LDA predicts that N substituting for O (site 2 of 3) in Sr3Cu2O5 (Immm) (1 in 25) has an average DOS within approximately ±0.4 eV of the Fermi level of 0.266 states/eV per atom.
LDA gives a neutral germanium vacancy defect (Vac_Ge) (next to 2 C and 2 Si) in ordered Ge2.5Si4.5C (Pmm2, orthorhombic) (32-atom cell, μi = μi(pure element)) (remark: doubtful: it includes the strain energy of another functional's geometry) an E_form of 2.88 eV.
HSE06 predicts that PbCd5S3Se3 (Cm, monoclinic) has a unit-cell edge length a of 15.60 Å, a lattice constant b of 4.319 Å and a c-axis length of 10.40 Å.
GGA-PBEsol predicts that a neutral nickel vacancy defect (Vac_Ni) in K2NiBr5 (I4mm, tetragonal) (32-atom cell, μi = μi(pure element)) has an E_form of 1.75 eV.
r²SCAN predicts that a lead-on-indium substitution (Pb_In) (site 4 of 6) in In6AlSb7 (Cm, monoclinic) (substitution level 1/18) (remark: doubtful) has a cell spin magnetic moment of 0.370 Bohr magnetons and a maximum spin magnetic moment on a single atom of 0.038 Bohr magnetons.
r²SCAN predicts that the (10-10) surface of Mg2RuGa (P63/mmc) (14.9 Å film) has a work function Φ of 3.61 eV.
GGA-PBEsol gives the (100) face of BaZnAlSi2 (I-4m2, tetragonal) (8.9 Å thick) an average DOS within approximately ±0.2 eV of the Fermi level of 0.337 states/eV per atom.
HSE06 predicts that the (11-20) surface of Ti2Fe3Sb2 (R3m) (6.3 Å film) (remark: doubtful: it includes the strain energy of another functional's geometry) has a surface energy σ of 2.12 J m⁻².
LDA predicts that a neutral aluminum vacancy defect (Va_Al) in V7Al (Cmmm, orthorhombic) (32-atom supercell, Al-rich conditions) (remark: doubtful: it includes the strain energy of another functional's geometry) has an E_form of 3.73 eV.
GGA-PBEsol predicts that a chromium-on-antimony substitution (Cr_Sb) in enargite-type Cu3SbS4 (substitution level 1/4) has a substitution energy E_sub of -0.99 eV.
mTASK gives MnCl2Br2 (P-1, triclinic) a maximum spin magnetic moment on a single atom of 3.638 Bohr magnetons.
LDA predicts that the (001) surface of Au6Ag5Cu (Immm) (12.1 Å film) (remark: doubtful) has an average DOS within approximately ±0.2 eV of the Fermi level of 0.314 states/eV per atom.
r²SCAN gives the (11-20) face of Sn2GeSe3 (P3m1, trigonal) (8.2 Å thick) a surface energy σ of 0.18 J m⁻².
r²SCAN gives the (010) face of PdAu2Sn4 (C2/m, monoclinic) (8.3 Å thick) an average DOS within approximately ±0.2 eV of the Fermi level of 0.487 states/eV per atom.
HSE06 predicts that the (11-20) surface of Zr2BTe (P63/mmc) (9.0 Å film) has a work function Φ of 3.88 eV.
TASK predicts that a neutral phosphorus vacancy defect (Vac_P) in Ca3AsP2 (P-62m, hexagonal) (36-atom supercell) has a cell spin magnetic moment of 1 Bohr magnetons and a maximum spin magnetic moment on a single atom of 0.038 Bohr magnetons.